GGA-PBEsol gives a slab model of the (110) surface of Cu8Sb (~11 Å thick, outermost Cu replaced by Au) a work function of 5.45 eV.
r2SCAN+rVV10 gives aluminum on the tungsten site in monoclinic NiWO4 (12.5% Al-doped) (remark: not the ground state) a net spin moment of the cell of 17 μB and a largest spin moment on one atom of 1.760 μB.
DFT-LDA gives the (010) surface of Cr2CoC (Pnma) (9.7 Å film) a density of states within about 0.2 eV of the Fermi level of 1.073 states/eV per atom, a spin polarisation near the Fermi level of 13.05 % and a largest spin moment on one atom of 1.654 μB.
GGA-PBEsol predicts that arsenic on the sulfur site in Ga2S2Te (I41md) (1 out of 12) (remark: doubtful) has a net spin moment of the cell of 0.317 μB and a largest spin moment on one atom of 0.053 μB.
PBEsol+DMFT gives silicon on the iron site in L12 Fe3Ga (1 out of 24) a largest lasting moment of a d shell in the paramagnet of 1.902 μB and a largest instantaneous moment of a d shell of 2.369 μB.
GGA-PBEsol predicts that Ti2TaGe2 (P4/mbm) has an elastic constant C33 of 228.9 GPa, an elastic constant C44 of 115.0 GPa, a Poisson's ratio (Hill average) of 0.243, a longitudinal speed of sound in a polycrystal of 5.823 km/s, a transverse speed of sound in a polycrystal of 3.394 km/s and an elastic Debye temperature of 447.8 K.
r²SCAN gives Mn2TiS4 (C2/m) (remark: doubtful: it includes the strain energy of another functional's geometry) a formation energy of -1.06 eV per atom.
rev-vdW-DF2 predicts that a La3Cu2Zn(110) slab (P4/mmm) (film thickness 10.3 Å) (remark: doubtful: it includes the strain energy of another functional's geometry) has a surface energy of 0.93 J/m².
PBEsol+D3 predicts that a RbMgSbBr6(11-20) slab (P312) (film thickness 3.5 Å) (remark: doubtful: it includes the strain energy of another functional's geometry) has a surface energy of 0.30 J/m².
PET-OMat-S (machine-learned potential) predicts that the (0001) surface of Ta (P63/mmc) (13.7 Å film) has a surface energy of 2.98 J/m². Experimentally, Ta (Im-3m) has a mean surface energy of 2.5 J/m² (at the melting point).
HSE gives a Mg3HfNi4(110) slab (P4/mmm) (film thickness 6.5 Å) (remark: doubtful: it includes the strain energy of another functional's geometry) a surface energy of 1.37 J/m².
PBEsol+SOC gives CeRuAsO (P4/nmm) a magnetic moment of 0.14 μB per atom.